| Compound | System | Theory | Remark | Adsorption energy before reaction (negative if bound) [eV] | Reaction energy (from the separated reactants to the product) [eV] | Reaction energy (from the separated reactants to the product, at the best site found) [eV] |
|---|---|---|---|---|---|---|
| bare Si(100), with buckled dimers (p(2×2)) | reaction MgCp2 → Mg(C5H5)* + C5H5* (dissociative adsorption), 1.18 nm² cell | rev-vdW-DF2//r²SCAN+rVV10 | not checked against measurements | -1.01 | -1.47 | -2.01 |